DFT results

formula  space group  case  functional  remark  result  observed
PbFCl-type CaFCl  -  -  optB88-vdW  doubtful  hole mass (harmonic mean over directions) 1.592 m_e  -
wurtzite ZnO  P63mc  at 8 GPa  DFT (PBE)  -  hole mass (harmonic mean over directions) 0.441 m_e  ZnO (wurtzite, P63mc) at ambient pressure: hole mass 0.59 m_e (single value)
potassium oxide KO  P6$_3$/mmc  -  GLLB-SC  doubtful  hole mass (harmonic mean over directions) 3.965 m_e  -
ZnSiN$_2$  P3m1  +1% equibiaxial strain in (10-10)  DFT (PBE)  -  hole mass (harmonic mean over directions) 0.539 m_e; energy relative to the unstrained cell 2.212 meV/atom; mean in-plane stress, positive in tension 3.362 GPa  -
zinc-blende GaP  F-43m  at 2 GPa  MS2  -  hole mass (harmonic mean over directions) 0.239 m_e  GaP (cubic, F-43m) at ambient pressure: hole mass 0.6 m_e
cubic K₃RbF₄  Pm3̄m, #221  -  DFT (PBEsol)  doubtful  hole mass (harmonic mean over directions) 2.164 m_e  -
YGaN2  P-4m2  -  DFT (PBEsol)  -  hole mass (harmonic mean over directions) 1.358 m_e; shear modulus (Hill average) 32.62 GPa; Young's modulus (Hill average) 90.67 GPa; elastic constant C11 224.7 GPa; elastic constant C12 67.50 GPa  -
defect chalcopyrite ZnGa$_2$S$_4$  -  -  DFT (PBE)  -  hole mass (harmonic mean over directions) 0.473 m_e  -
TiSiC$_2$  P-4m2  +2% (110) biaxial strain, out-of-plane dimension fixed  BLYP  -  hole mass (harmonic mean over directions) 1.319 m_e; energy relative to the unstrained cell 10.52 meV/atom; mean in-plane stress, positive in tension 6.763 GPa  -
Na3As-type Na$_3$Sb  -  +1% equibiaxial strain in (0001)  PBE+D3(BJ)  -  hole mass (harmonic mean over directions) 0.193 m_e  -
cubic perovskite CsCaBr3  Pm-3m  -  DFT (PBEsol)  doubtful  hole mass (harmonic mean over directions) 1.276 m_e  -
silver scandium oxide AgScO$_2$  P6$_3$/mmc  -  DFT (PBEsol)  -  hole mass (harmonic mean over directions) 1.485 m_e  -